Calculated properties

- zinc-blende gallium arsenide, tungsten at the gallium position, in its lowest form at each charge: r2SCAN (remark: the spin is unsure) (1+/0) defect level above the top of the valence band 0.76 eV, pressure coefficient of ε(+1/0) − EV -13 meV/GPa, pressure coefficient of the energy separation from the (+1/0) level up to the CBM 124 meV/GPa
- 4H-silicon carbide, boron–silicon complex (B_C–Si_C), 4H polytype, charge 0, spin 1/2, on the quasi-cubic site of C and the quasi-cubic site of C, about C1 symmetry, nucleus: Si with 3 C at 1.88 to 1.89 Å and 1 B at 1.98 Å, 1.98 Å from the atom with the most spin: HSE06 ∫(ρ↑ − ρ↓) dV over the atom's Voronoi cell 0.086 electrons, s contribution to the site's PAW-sphere spin magnetisation 0.009 electrons, PAW-sphere p spin population of the atom 0.043 electrons, d-projected spin magnetization within the atom's PAW sphere 0.010 electrons
- gaseous Ti(OMe)4(OH2), name: aquatetramethoxotitanium: G0W0@ωB97X-D3(BJ)//ωB97X-D3(BJ) (remark: not checked against measurements) ionization energy of occupied level 7, counted from the highest, degenerate levels grouped 14.5 eV, ionization energy of occupied level 8, counted from the highest, degenerate levels grouped 14.7 eV, ionization energy of occupied level 9, counted from the highest, degenerate levels grouped 15.0 eV, ionization energy of occupied level 10, counted from the highest, degenerate levels grouped 15.1 eV, ionization energy of occupied level 11, counted from the highest, degenerate levels grouped 15.2 eV, ionization energy of occupied level 12, counted from the highest, degenerate levels grouped 15.5 eV
- Al(C2H5)2_ads + CuI_ads → Al(C2H5)2I_ads + Cu_ads on mixed Al/Cu-terminated θ-CuAl2(101): r2SCAN+rVV10//rev-vdW-DF2 (remark: this method puts whole depositions too far uphill; a bond is so stretched that an adsorbate may be little more than its pieces) ΔrE for separately adsorbed species -0.21 eV
- interstitial H near the interface of SiO2 on relaxed Si0.25Ge0.75(001), 8.6 Å into the Si0.25Ge0.75 from interface 1, bonded to 1 Ge + 1 Si at charge +1, bonded to 1 Si at charge -1: HSE06 (remark: one site in one model; a metastable level; this method missed its lab check; includes rebonding) defect transition level above the valence band of Si0.25Ge0.75 for charge -1 → 0, without lattice relaxation after the transition -0.09 eV, E(q = 0, geometry of q = -1) − E(q = 0, relaxed geometry) 0.19 eV, mass-weighted displacement ΔQ between charge states 0 and -1 8.2 amu^½ Å
- N2H4 on Cp-precovered Ir(111) (1.9 Cp/nm²), 1.61 nm² cell: rev-vdW-DF2 (remark: this method missed its lab check on clean surfaces; the layer has a lower arrangement that the search missed; the clean surface's cell may differ in width) E_ads − E_ads(clean surface), positive if weaker 0.33 eV
- vacancy-compensated Ba-doped Hf0.5Zr0.5O2 in the antipolar Pbca structure, 3.12% Ba on cation sites, 1.56% V_O on O sites, clamped to the polar phase's (111) plane at -1% biaxial strain, in its own lowest orientation, one quasi-random Zr16Hf15BaO63 cell: r2SCAN+rVV10 (remark: not checked against measurements) shortest pseudocubic lattice parameter 5.009 angstrom, median of the three pseudocubic lattice parameters 5.084 angstrom, longest pseudocubic lattice parameter 5.246 angstrom
- amorphous Si2N2O surface bearing 1.7 NH2 groups, 3.4 OH groups and 3.4 NH groups per square nanometer, etch step (*O)SiF3 + HF(g) + HF(g) → *OH + HF(g) + SiF4(g) (HF breaking the last Si-O back bond, with a second HF as the proton's relay; once the site has reacted with 2 HF; the site also has a dative bond to *NH2), at the Si that starts bonded to F at 1.64, F at 1.64, F at 1.67, N at 1.75 and O at 1.77 Å, whose 1.77 Å bond breaks, 1.18 nm² cell: HSE06-D3(BJ)//r2SCAN+rVV10 (remark: one patch of a glass that a learned potential made; one site of one small amorphous model; the reference surface relaxed to a lower form; the surface is metastable, as it has a lower form) calculated initial thin-slab band gap including surface states 5.27 eV, highest occupied level of the slab relative to the vacuum level before reaction -6.76 eV, pre-reaction lowest unoccupied energy level of the slab with respect to vacuum -1.49 eV
- outward migration of phosphorus at Ru(10-11), 1.5 P atoms/nm², from its most stable site 2.15 to 4.3 Å deep to that on the surface: r2SCAN+rVV10 on rescaled rev-vdW-DF2 geometries (remark: not checked against measurements; metastable, as a structure with a displaced host atom lies over 1 eV lower; the saddle leads to a state with a displaced host atom; not the effective barrier, as the route passes a lower minimum that would trap the atom) energy of the saddle point relative to the starting site, without zero-point energy 0.09 eV
- amorphous HfO2 surface with 6.7 OH groups per nm², band of the Mo-O stretch of O bonded to Mo (one mode per cell) at the reacting site after the step O-H* + MoO2Cl2 → O-MoO2Cl* + HCl, 1.2 nm² cell: rev-vdW-DF2 (remark: not checked against measurements; one small patch, and a learned potential made the glass; the product may have lower forms) per-cell infrared absorption intensity for light polarized normal to the surface 86 km/mol
- silicon vacancy (V_Si) in the vicinity of the Si(001)-Al2O3 interface, 1.8 Å into the Si from interface 2, the lower (001) face of Si against Al2O3, at a site bonded to 4 Si: r2SCAN (remark: one site in one model; one charge is only metastable; the defect moves or rebonds away from this site; includes a wider rearrangement of the stack; not converged with the cell's size; the same calculation in HSE06 missed its lab check) Et − Ev (+2/0), Si -0.44 eV
- polar orthorhombic Hf0.25Zr0.75O2 (space group 29) with cation-site Ca at 3.12% and compensating O vacancies on 1.56% of the O sublattice, stress-free, one quasi-random Zr24Hf7CaO63 cell, uniform polarization reversal through the tetragonal structure: LDA (remark: the same calculation in r2SCAN+rVV10 missed its lab check; real films switch at far lower fields) homogeneous-switching coercive field from the path's steepest slope, forward 8.5 MV/cm, backward-switching intrinsic Ec, from the steepest gradient of the energy–polarization path 6.6 MV/cm
- hexagonal zirconium diboride (ZrB2) (P6/mmm, #191), iridium at the zirconium position, rich limits set by the pure elements or spontaneous vacancies, ignoring other compounds: RPBE on r2SCAN geometries (remark: not checked against measurements; may not be converged with the cell's size) dissolution energy of Ir from bulk Ir (Zr-rich) 5.14 eV, dissolution energy of Ir from bulk Ir (B-rich) 2.15 eV
- Sr adatom on a free-standing GaS monolayer containing a single top-layer S vacancy, where it lands from below: r2SCAN+rVV10 (remark: this method missed its lab check) height relative to the layer mid-plane (negative below) -4.15 angstrom
- bare Cu(111), one impact of a neutral 75 eV Ar atom, incident along the normal, aimed at a point 0.1 Å from the highest Cu atom, on a line that passes 0.10 Å from Cu at the top and 1.36 Å from Cu 2.1 Å below the top, slab at 0 K, depths below the host's highest atom, negative above it: r2SCAN molecular dynamics (remark: the pseudopotentials make the closest collision's repulsion too high; one trajectory, not a mean) E_kin of the slab at 500.9 fs 7.78 eV
- O-covered CoSi2(111), Si-Co-Si trilayer terminated (12.8 O per nm², starting from the bare surface), removal of one surface atom as CoO(g), 1.10 nm² cell: r2SCAN+rVV10 (remark: not checked against measurements; a rebuilt layer, which a real surface needn't reach; an upper bound) ΔE_removal at the most favorable site found, with any ligands drawn from the surface 9.43 eV
- clean surface of amorphous Al2O3, ligand transfer O* + COCl2 → O-COCl* + Cl*, which hands Cl to a top Al atom (originally bonded to 3 O), 1.11 nm² cell: RPBE//r2SCAN+rVV10 (remark: not checked against measurements; a higher saddle may lie on the way; one patch of a glass that a learned potential made; the ligand ends on another atom; the saddle covers only a later part of the step) Ea from the adsorbed state 0.64 eV, transition-state energy relative to the separated reactants 0.15 eV
- α-cristobalite SiO2(101) with 4.9 single silanols per nm², etch step (*NH)SiF3 + H2O(g) → *NH2 + SiF3(OH)(g) (H2O breaking the last Si-N back bond), 1.63 nm² cell: RPBE//r2SCAN+rVV10 (remark: not checked against measurements; the reference surface relaxed to a lower form) adsorption energy ΔE_ads of the unreacted species (more negative = more strongly bound) -0.40 eV, overall reaction energy (isolated reactants to isolated products) -0.33 eV, reaction energy from separated reactants to separated products at the most favorable site found -0.41 eV, reaction energy from separated reactants to adsorbed products -0.81 eV
- bare Mo(110), band of the Si-H stretch of SiH bonded to four Mo (one mode per cell) at the reacting site after the step SiH2* → SiH* + H* (earlier: SiH4 dissociates at its bond to H, then the fragment gives H to the face), 1.1 nm² cell: PBEsol (remark: the product may have lower forms) mean internuclear distance r of the bonds taking part in the stretch 1.506 angstrom
- Si–O bond cleavage in water of the SiON model cluster Si(NH2)(OH)2–OSiH3 by HF with added H3PO4, 3 further explicit waters, etchant at 1 mol/L, its parts already together, associative path: PBE0-D3(BJ)/SMD//B3LYP-D4 (remark: this method missed its lab check; probably overstates the barrier, as another protonated group would leave first) ΔG‡(25 °C, largest rise from reactants or any earlier minimum, incl. off-path) 53.7 kJ/mol, lg(k/s⁻¹) per bond from Eyring theory at 25 °C and c(preassociated etchant) = 1 mol/L 3.4
- SiO2/Si(001) interface, O atom (bonded to 2 Si at 1.61 to 1.66 Å with an angle of 135°; 3.6 Å from the defect's centre; 0.5 Å into the Si from the interface) at a Si dangling bond (backed by three Si, a model of the Pb1 centre) with Sb in place of the Si (charge 0; 0.3 Å into the Si from the interface) in a stack: r2SCAN ΔSCF on HSE06 geometries (remark: atoms' shifts narrowly missed their lab check; one small model of the interface) O 1s chemical shift relative to the same atom in the absence of the defect 0.05 eV
- non-crystalline In–Ga–Zn oxide with [In]:[Ga]:[Zn] = 3:2:1, Zn atom (bonded to 5 O; 3.48 Å from the defect) at an O vacancy (charge +2; the missing O was bonded to 1 In, 2 Ga and 1 Zn; nearest metals In at 2.3 Å, Ga at 2.3 Å, Ga at 2.4 Å, Zn at 2.9 Å and Ga at 3.0 Å): r2SCAN (remark: not checked against measurements; a learned potential made the glass; without the cell's charged background, about 0.2 eV higher per unit of positive charge; with the core hole its sign may differ) Zn 1s BE shift (initial state only) vs. mean Zn BE of the defect-free film 0.44 eV, Zn 1s BE shift (initial state only, same atom, defective minus pristine) 0.30 eV
- amorphous oxide of Ga and Zn in the atomic ratio 1:2, Zn atom (bonded to 4 O; 3.82 Å from the defect) at interstitial H (charge +1; as a hydroxyl; nearest metals Zn at 2.3 Å, Zn at 2.4 Å, Ga at 2.5 Å, Zn at 2.5 Å and Zn at 2.5 Å): HSE06 on r2SCAN geometries (remark: such values missed their lab check; a learned potential made the glass) zinc-67 quadrupolar coupling C_Q 29.7 MHz
- transition state of the gas-phase reaction Ru(C2H5)Cp(CO)2 + Si(O)(OSiH3)2 → Ru(OSi(OSiH3)2(CH2CH3))Cp(CO)2, singlet path, step 1 of 2; second reactant: a molecular model of a silanone, which is an Si=O; surface modeled: silica: ωB97X-D3(BJ) modulus of the imaginary frequency ω‡ 118 1/cm, net Hirshfeld charge on the first reactant moiety 0.34 e
- amorphous oxide of In and Ga in the atomic ratio 1:5, O atom (bonded to 3 Ga; 2.70 Å from the defect) at an O vacancy holding one H (charge -1; as H on metal; the missing O was bonded to 3 Ga; nearest metals Ga at 1.9 Å, Ga at 2.1 Å, Ga at 2.2 Å, Ga at 3.2 Å and Ga at 3.3 Å): LAK on r2SCAN geometries (remark: such values missed their lab check; a learned potential made the glass; metals trap two of the electrons, and in HSE06 such forms are almost never as stable as charge +1) ¹⁷O quadrupolar coupling constant C_Q 4.91 MHz
- RhSi (Pnma), Y on Si's site: RPBE on r2SCAN geometries (remark: not checked against measurements) dissolution energy of Y with elemental bulk Y and Si as reference states 1.87 eV
- wurtzite aluminum nitride (P63mc, #186), hafnium–zinc complex (Hf_Al–Zn_Al), charge -1, spin 1/2, about Cs symmetry, nucleus: Al with 4 N at 1.87 to 1.90 Å, 5.28 Å from the atom with the most spin: DD-PBE0 on HSE06 geometries (remark: rough, as it's sensitive to the k-mesh; the isotropic part lacks core polarization) a_iso(²⁷Al) 20.2 MHz, ²⁷Al dipolar hyperfine coupling b (A∥ = a_iso + 2b) 0.92 MHz
- WN (Pm-3m), In on N's site: r2SCAN partial charge on indium from Bader analysis 0.93 e, In site moment, m(In) 0 Bohr magnetons, defect relaxation volume 13.0 Å^3, shortest In-N interatomic distance 2.20 angstrom, shortest In-W interatomic distance 2.75 angstrom
- diamond cubic silicon, bismuth–zinc complex (Bi_Si–Zn_Si), in its lowest form at each charge: r2SCAN min eig(Pij), elastic dipole tensor, q = -1, EF − E_VBM = 0 (positive for expansion) 8.9 eV, intermediate principal double-force moment of the defect (elastic dipole, positive = expansive), charge -1, Fermi level at the top of the valence band 10.1 eV, elastic dipole tensor, max. principal value (q = -1, EF at VBM, > 0 for expansion) 10.1 eV
- a-InGaZnO4 at a low density of 5.24 g/cm³, O atom (bonded to 4 In; 2.84 Å from the defect) at an O vacancy with one H 2.5 Å away (charge -1; as H on metal; the missing O was bonded to 1 In and 2 Zn; the metals nearest to the vacant site are Zn at 1.2 Å, In at 1.9 Å, Zn at 2.8 Å, Ga at 3.1 Å and Ga at 3.4 Å): HSE06 on r2SCAN geometries (remark: such values missed their lab check; a learned potential made the glass; metals trap two of the electrons, and in HSE06 such forms are almost never as stable as charge +1) ¹⁷O quadrupolar coupling constant C_Q 2.41 MHz
- CH3CCH(a) → CH3CC(a) + H(a) on the Al-terminated (10-11) face of Ni2Al3: harmonic transition-state theory on RPBE//rev-vdW-DF2 base-10 logarithm of the forward reaction rate constant in s⁻¹ at 200 °C -0.9, base-10 logarithm of the forward reaction rate constant in s⁻¹ at 300 °C 1.6, base-10 logarithm of the forward reaction rate constant in s⁻¹ at 400 °C 3.4, log10 of the reverse reaction rate per site in s⁻¹ at unit coverages and 300 °C 3.6, log10 of the probability of reaction per surface impingement from the gas at 300 °C -0.3
- amorphous Ga-Zn oxide (Ga:Zn = 1:5), O atom (bonded to 4 Zn; 3.58 Å from the defect) at interstitial H (charge -1; as a hydroxyl; nearest metals Zn at 2.4 Å, Zn at 2.5 Å, Zn at 2.5 Å, Zn at 2.8 Å and Zn at 3.1 Å): r2SCAN (remark: such values missed their lab check; a learned potential made the glass; it may ionize in a larger cell; metals trap two of the electrons, and in HSE06 such forms are almost never as stable as charge +1) ¹⁷O quadrupolar coupling constant C_Q 2.15 MHz, EFG asymmetry parameter η 0.75